Ru_Ti in tetragonal SrTiO3 (charge 0, spin 1, about C1 symmetry, nucleus: O with 1 Ru at 1.90 Å, 1 Ti at 2.07 Å and 3 Sr at 2.65 to 2.77 Å, 1.9 Å from the atom with the most spin) was studied in DD-PBE0 on HSE06 geometries (remark: some of the distortion may be the host's own), where its isotropic ¹⁷O hyperfine coupling a equals -5.32 MHz, its axial ¹⁷O hyperfine coupling b (A∥ = a + 2b) equals 8.33 MHz, its quadrupole coupling eQVzz/h of ¹⁷O equals -3.40 MHz and its net spin on the atom (in its Voronoi cell) equals 0.204 electrons.
The N_O-Sn_Hf associate in monoclinic HfO2 (charge +2, spin 1/2, on the O site with 3 Hf at a mean 2.08 Å, about C1 symmetry, nucleus: O with 3 Hf at 2.05 to 2.11 Å, 2.71 Å from the atom with the most spin) was studied in DD-PBE0 on HSE06 geometries, where its isotropic ¹⁷O hyperfine coupling a equals -8.54 MHz, its axial ¹⁷O hyperfine coupling b (A∥ = a + 2b) equals -4.85 MHz, its quadrupole coupling eQVzz/h of ¹⁷O equals -0.88 MHz and its net spin on the atom (in its Voronoi cell) equals 0.027 electrons.
The Fe_Ga-Li_Ga associate in beta-Ga2O3 (C2/m, #12) (charge -2, spin 5/2, on the Ga site with 6 O at a mean 2.00 Å and the Ga site with 6 O at a mean 2.00 Å, about C1 symmetry, nucleus: O with 1 Ga at 1.79 Å, 1 Fe at 1.86 Å and 1 Li at 2.06 Å, 1.86 Å from the atom with the most spin) was studied in DD-PBE0 on HSE06 geometries, where its isotropic ¹⁷O hyperfine coupling a equals -15.5 MHz, its axial ¹⁷O hyperfine coupling b (A∥ = a + 2b) equals -2.17 MHz, its quadrupole coupling eQVzz/h of ¹⁷O equals -4.14 MHz and its net spin on the atom (in its Voronoi cell) equals 0.220 electrons.
The F_O-P_Si associate in zircon-type HfSiO4 (charge -1, spin 1/2, about C1 symmetry, nucleus: O with 1 P at 1.70 Å and 2 Hf at 2.11 to 2.16 Å, 1.7 Å from the atom with the most spin) was studied in DD-PBE0 on HSE06 geometries (remark: this charge is never the stable one), where its isotropic ¹⁷O hyperfine coupling a equals -75.6 MHz, its axial ¹⁷O hyperfine coupling b (A∥ = a + 2b) equals -19.1 MHz, its quadrupole coupling eQVzz/h of ¹⁷O equals -3.12 MHz and its net spin on the atom (in its Voronoi cell) equals 0.123 electrons.
Within r2SCAN on HSE06 geometries, the Cu_Zn-S_O associate in zincite (ZnO) (charge 0, spin 1/2, about Cs symmetry, nucleus: O with 3 Zn at 1.94 Å and 1 Cu at 2.12 Å, 2.12 Å from the atom with the most spin) (remark: rough, as it's sensitive to the k-mesh; in a test radical the isotropic part was over 25% off the all-electron value) is found to have an isotropic ¹⁷O hyperfine coupling a of 2.54 MHz and an axial ¹⁷O hyperfine coupling b (A∥ = a + 2b) of -1.49 MHz.
The C_Al-Cl_O associate in α-Al2O3 (R-3c, #167) (charge +1, spin 1/2, about C1 symmetry, nucleus: O with 1 C at 1.40 Å and 3 Al at 1.95 to 2.18 Å, 1.4 Å from the atom with the most spin) was studied in r2SCAN on HSE06 geometries (remark: in a test radical the isotropic part was over 25% off the all-electron value), where its isotropic ¹⁷O hyperfine coupling a equals -30.2 MHz and its axial ¹⁷O hyperfine coupling b (A∥ = a + 2b) equals -10.0 MHz.
Within PBEsol on HSE06 geometries, the Ta_Zr-Y_Zr associate in monoclinic ZrO2 (P21/c, #14) (charge +1, spin 1/2, about C1 symmetry, nucleus: O with 2 Zr at 2.17 to 2.19 Å and 1 Y at 2.36 Å, with the most spin) is found to have an isotropic ¹⁷O hyperfine coupling a of -17.6 MHz, an axial ¹⁷O hyperfine coupling b (A∥ = a + 2b) of -71.7 MHz, a quadrupole coupling eQVzz/h of ¹⁷O of -8.21 MHz and a net spin on the atom (in its Voronoi cell) of 0.497 electrons.
The N_O-H_i associate in hexagonal La2O3 (charge -1, spin 1/2, on the O site with 6 La at a mean 2.73 Å, about C3v symmetry, nucleus: O with 4 La at 2.30 to 2.42 Å and 1 H at 2.64 Å, 2.64 Å from the atom with the most spin, mean of 3 alike) was studied in DD-PBE0 on HSE06 geometries (remark: this charge is never the stable one), where its isotropic ¹⁷O hyperfine coupling a equals -2.81 MHz, its axial ¹⁷O hyperfine coupling b (A∥ = a + 2b) equals -3.94 MHz, its quadrupole coupling eQVzz/h of ¹⁷O equals 1.04 MHz and its net spin on the atom (in its Voronoi cell) equals 0.047 electrons.
Within hybrid DFT (HSE06), the Li_Mg-Sc_Mg associate in rocksalt MgO (charge +1, spin 1/2, about Cs symmetry, nucleus: O with 5 Mg at 2.14 to 2.21 Å and 1 Li at 2.32 Å, with the most spin) (remark: HSE06, which gave the structure, may spread the hole too far) is found to have an isotropic ¹⁷O hyperfine coupling a of -37.2 MHz, an axial ¹⁷O hyperfine coupling b (A∥ = a + 2b) of -100 MHz, a quadrupole coupling eQVzz/h of ¹⁷O of -13.0 MHz, a field-gradient asymmetry η of 0.01, a net spin on the atom (in its Voronoi cell) of 0.658 electrons and a net s spin on the atom (in its PAW sphere) of 0.010 electrons.
Within hybrid DFT (HSE06), Co_Hf in ordered Hf0.5Zr0.5O2 (Pc, #7) (polar orthorhombic phase, Hf and Zr in alternate (001) planes, charge -2, spin 3/2, about C1 symmetry, nucleus: O with 2 Zr at 1.98 to 2.08 Å and 1 Co at 2.13 Å, 2.13 Å from the atom with the most spin, mean of 2 alike) is found to have an isotropic ¹⁷O hyperfine coupling a of -10.6 MHz, an axial ¹⁷O hyperfine coupling b (A∥ = a + 2b) of -2.26 MHz, a quadrupole coupling eQVzz/h of ¹⁷O of 1.37 MHz, a field-gradient asymmetry η of 0.87, a net spin on the atom (in its Voronoi cell) of 0.032 electrons and a net s spin on the atom (in its PAW sphere) of 0.004 electrons.
Within r2SCAN on HSE06 geometries, the C_O-H_i associate in bixbyite In2O3 (charge 0, spin 1/2, about C1 symmetry, nucleus: O with 4 In at 2.18 to 2.25 Å and 1 H at 2.19 Å, 2.83 Å from the atom with the most spin) (remark: this charge is never the stable one; in a test radical the isotropic part was over 25% off the all-electron value) is found to have an isotropic ¹⁷O hyperfine coupling a of -16.3 MHz and an axial ¹⁷O hyperfine coupling b (A∥ = a + 2b) of -6.86 MHz.
Cr_Ge in rutile GeO2 (P42/mnm, #136) (charge -1, spin 3/2, about D2h symmetry, nucleus: O with 2 Ge at 1.84 Å and 1 Cr at 1.96 Å, 1.96 Å from the atom with the most spin, mean of 2 alike) was studied in hybrid DFT (HSE06), where its isotropic ¹⁷O hyperfine coupling a equals 4.68 MHz, its axial ¹⁷O hyperfine coupling b (A∥ = a + 2b) equals -0.88 MHz, its quadrupole coupling eQVzz/h of ¹⁷O equals 7.32 MHz, its field-gradient asymmetry η equals 0.39, its net spin on the atom (in its Voronoi cell) equals 0.019 electrons and its net s spin on the atom (in its PAW sphere) equals -0.002 electrons.
The P_Si-Zr_Si associate in alpha-quartz SiO2 (P3221, #154) (charge 0, spin 1/2, about C1 symmetry, nucleus: O with 1 P at 1.58 Å and 1 Zr at 1.99 Å, 1.58 Å from the atom with the most spin) was studied in DD-PBE0 on HSE06 geometries (remark: this charge is never the stable one), where its isotropic ¹⁷O hyperfine coupling a equals -9.34 MHz, its axial ¹⁷O hyperfine coupling b (A∥ = a + 2b) equals -3.31 MHz, its quadrupole coupling eQVzz/h of ¹⁷O equals -5.51 MHz and its net spin on the atom (in its Voronoi cell) equals 0.018 electrons.
Zr_Y in bixbyite Y2O3 (charge 0, spin 1/2, on the Y site with 6 O at a mean 2.28 Å, about C3 symmetry, nucleus: O with 1 Zr at 2.17 Å and 3 Y at 2.26 to 2.32 Å, 2.17 Å from the atom with the most spin, mean of 3 alike) was studied in DD-PBE0 on HSE06 geometries, where its isotropic ¹⁷O hyperfine coupling a equals -6.73 MHz, its axial ¹⁷O hyperfine coupling b (A∥ = a + 2b) equals -3.73 MHz, its quadrupole coupling eQVzz/h of ¹⁷O equals -0.92 MHz and its net spin on the atom (in its Voronoi cell) equals 0.059 electrons.
Within r2SCAN on HSE06 geometries, the Al_Ti-F_O associate in anatase (TiO2) (charge +1, spin 1/2, about C1 symmetry, nucleus: O with 3 Ti at 1.91 to 2.00 Å, 2.71 Å from the atom with the most spin) (remark: a lower, rearranged state exists; in a test radical the isotropic part was over 25% off the all-electron value) is found to have an isotropic ¹⁷O hyperfine coupling a of -11.5 MHz and an axial ¹⁷O hyperfine coupling b (A∥ = a + 2b) of -8.79 MHz.